Simulation summary

Task: estimate the harmonic transition-state theory on r2SCAN+rVV10//rev-vdW-DF2 result for SiHCl<sub>2</sub>* → SiCl<sub>2</sub>* + H* on the Si-terminated Mo<sub>3</sub>Si(110) surface (remark: the same calculation in rev-vdW-DF2 missed its lab check on barriers).
Answer: log10(k<sub>1</sub>/s⁻¹), forward step, T = 200 °C 9.6, log10(k<sub>1</sub>/s⁻¹), forward step, T = 300 °C 10.2, log10(k<sub>1</sub>/s⁻¹), forward step, T = 400 °C 10.7 and log10 k<sub>b</sub> (s⁻¹ per site, unit coverages) at 300 °C 11.8

Q: What does transition-state theory on optB88-vdW//r2SCAN+rVV10 give for the reaction Ta(NMe2)5 → Ta(NMe2)4* + NMe2* (Ta(NMe2)5 = pentakis(dimethylamido)tantalum) at a full inhibitor layer of acetylacetone (enol) (bound by Hacac → C5H7O2* + ½ H2; 2.7 per nm²), less one molecule per cell, on bare W(110) surface (1.48 nm² surface unit cell, gas-phase pressure of 10 Pa) (remark: not checked against measurements; with estimated vibrations)?
A: The Arrhenius E<sub>a</sub> of the reaction from the adsorbed state at 250 °C is 1.35 eV, the log10 of the surface reaction rate constant relative to the adsorbed state, k in s⁻¹, T = 250 °C is -3.4 and the log10 of the site-normalized forward reaction rate in s⁻¹ at 250 °C, treating the reaction as irreversible is -8.6.

Q: What does r2SCAN+rVV10 give for single Fe atom on freestanding pristine monolayer 1H-MoSe<sub>2</sub> (at the transition state for crossing the sheet)?
A: The distance from the sheet's mid-plane is 1.70 Å, the Bader charge on the Fe atom is 0.46 e, the local magnetic moment on the Fe atom from Hirshfeld partitioning is 2.41 Bohr magnetons, the net spin moment is 2 Bohr magnetons, the shortest Fe-Mo distance is 2.17 Å and the shortest Fe-Se distance is 2.22 Å.

Task: estimate the ωB97M-V//PBE0-D3(BJ) result for the gas-phase reaction HfCl3(NEtMe) → HfCl3(NHMe) + C2H4 (remark: not checked against measurements).
Answer: ΔH<sub>rxn</sub> at 298 K 85.4 kJ/mol, ΔG<sub>r</sub> at 298 K and 1 bar 36 kJ/mol, ΔG<sub>r</sub> at 500 K and 1 bar 1 kJ/mol and ΔG<sub>r</sub> at 700 K and 1 bar -33 kJ/mol

Q: What does r2SCAN+rVV10 on rev-vdW-DF2 geometries give for an ordered monolayer of the aminosilane C15H35NSi (O-H* + R-SiMe2(NMe2) → O-SiMe2R* + HNMe2, R = undecyl) on hydroxylated α-Al2O3(0001), with 15.3 bridging OH per nm² (3.41 molecules per nm², 2 per cell) (remark: not checked against measurements)?
A: The reaction energy per molecule relative to the uncoated surface and gas-phase molecules (negative = favorable) is -0.29 eV.

Task: estimate the DD-PBE0 on HSE06 geometries result for a carbon substitutional on nitrogen (C<sub>N</sub>) in sinoite (disilicon dinitride oxide) (charge 0, spin 1/2, about C1 symmetry, nucleus: Si with 1 O at 1.63 Å, 2 N at 1.72 to 1.73 Å and 1 C at 1.80 Å, 1.8 Å from the atom with the most spin, mean of 2 alike) (remark: the isotropic part lacks core polarization).
Answer: ²⁹Si isotropic hyperfine coupling constant 38.3 MHz and ²⁹Si dipolar hyperfine coupling T (A∥ = a<sub>iso</sub> + 2T) -1.16 MHz

Q: What does rev-vdW-DF2 give for CHCNCH* on Ru(10-11)?
A: The shortest C–Ru bond length between adsorbate and surface is 2.02 Å, the shortest N–Ru bond length between adsorbate and surface is 2.25 Å, the largest C-H bond length inside the adsorbate is 1.11 Å, the C–C bond length in the adsorbate is 1.43 Å and the largest C-N bond length inside the adsorbate is 1.38 Å.

Q: What does HSE06 on r2SCAN geometries give for an In atom (bonded to 5 O and 1 H; to 6 O without the defect; 1.86 Å from the defect) at interstitial H (charge -1; as H on metal; nearest metals Zn at 1.8 Å, In at 1.9 Å, In at 2.8 Å, Ga at 2.8 Å and In at 3.1 Å) in amorphous InGaZnO4 of low density (5.24 g/cm³) (remark: such values missed their lab check, which had only other elements; a learned potential made the glass; usually not the lowest form at this charge)?
A: The ¹¹⁵In quadrupolar coupling constant C_Q is -283 MHz.

Q: What does r2SCAN+rVV10//rev-vdW-DF2 give for SiHF<sub>2</sub> adsorbed on RhSi(011) (MnP type, b < a < c setting) with Si termination (remark: the same calculation in rev-vdW-DF2 missed its lab check)?
A: The formation energy referenced to gas-phase HF, SiH<sub>4</sub> and H<sub>2</sub> is -3.94 eV.

Q: What does r2SCAN meta-GGA give for an interstitial H2 molecule in amorphous In-Ga-Zn oxide (In:Ga:Zn = 10:1:1) (remark: a learned potential made the glass; not checked against measurements)?
A: The σ of the lowest single-step E<sub>a</sub> over void-adjacent sites (H<sub>2</sub> → M–H + O–H, q = 0) is 0.14 eV and the spread (1σ) over sites adjacent to voids in the lowest barrier for an elementary H<sub>2</sub> diffusion step at charge 0 is 0.25 eV.

Q: What does LAK on r2SCAN geometries give for a Ga atom (bonded to 4 O; 3.52 Å from the defect) at an O vacancy (charge +2; the missing O was bonded to 2 In and 1 Zn; nearest metals In at 2.2 Å, In at 2.5 Å, Zn at 2.7 Å, Ga at 3.4 Å and Ga at 3.5 Å) in amorphous In-Ga-Zn-O (In:Ga:Zn = 1:3:2) (remark: such values missed their lab check; a learned potential made the glass; includes a lasting rearrangement of the glass)?
A: The ⁷¹Ga quadrupolar coupling constant C_Q is 38.4 MHz.

Q: What does r2SCAN+rVV10 give for monoclinic (P21/c) Hf0.5Zr0.5O2 with Ca on 6.25% of the cation sites and compensating vacancies on 3.12% of the O sites (stress-free, one quasi-random Hf15Zr15Ca2O62 cell)?
A: The one third of the trace of the static dielectric tensor at fixed strain is 18.0, the minimum principal value of the static relative permittivity tensor at fixed strain is 15.1, the second-largest principal static permittivity at constant strain is 19.0 and the largest principal static dielectric constant at fixed strain is 20.0.

Task: estimate the r2SCAN+rVV10 result for the short-circuited Ir/BaTiO<sub>3</sub>/Ir heterostructure (tetragonal P4mm film, all layers (001)-oriented) (16 cation planes thick, ending in TiO2 below and BaO above, fcc Ir strained to fit the film, abrupt single-domain model, polarized away from the top interface) (remark: not checked against measurements).
Answer: ε<sub>zz</sub> at the film center (relative to bulk at the same in-plane lattice) -0.3 % and average out-of-plane polar cation–anion displacement in the bulk 0.14 Å

Task: estimate the r2SCAN + Boltzmann transport with a constant mean free path result for NbReSi in P-62m (r2SCAN structure) (remark: this method missed its lab check; the bands' parts of the mean Hall coefficient nearly cancel, so unequal scattering could change even its sign; so anisotropic that a polycrystal's value can lie far from the mean).
Answer: ordinary low-field Hall coefficient R<sub>H</sub> for B ∥ a at 295 K (negative for electrons) -0.276 ×10⁻¹⁰ m³/C, low-field ordinary R<sub>H</sub> (295 K, H ∥ c) -0.717 ×10⁻¹⁰ m³/C and orientationally averaged weak-field ordinary Hall coefficient at 295 K -0.423 ×10⁻¹⁰ m³/C

Q: What does ωB97M-V//ωB97X-D3(BJ) give for the reaction Co(CO)(g) + e⁻ → Co⁻(g) + CO(g) (remark: not checked against measurements; spin-contaminated)?
A: The 0 K thermochemical limit for the reaction is 0.00 eV.

Task: estimate the transition-state theory on r2SCAN+rVV10 result for the reaction C5HF6O2* + H* → Hhfac at a full inhibitor layer of hexafluoroacetylacetone (enol) (bound by Hhfac + NH2* → C5HO2F6* + NH3; 1.7 per nm²) on amorphous Si<sub>3</sub>N<sub>4</sub> with 4.3×10¹⁴ cm⁻² NH<sub>2</sub> and 4.3×10¹⁴ cm⁻² NH (1.16 nm² periodic slab model) (remark: this method missed its lab check on layers' densities and losses; its edge-sharing tetrahedra may be unusually reactive; one patch of a glass that a learned potential made; the slab has a lower form).
Answer: Arrhenius activation energy of the forward reaction at 250 °C 3.78 eV, log10 of the forward-reaction A-factor (in 1/s) at 250 °C 13.3, lg(k<sub>forward</sub>/s⁻¹) at 250 °C -23.1, common logarithm of the rate coefficient for the reverse process (per second) at 250 °C 8.6, Arrhenius desorption energy E<sub>des</sub> of the gaseous product, T = 250 °C 0.72 eV and lg(A/s⁻¹), desorption of the gaseous product, T = 250 °C 17.6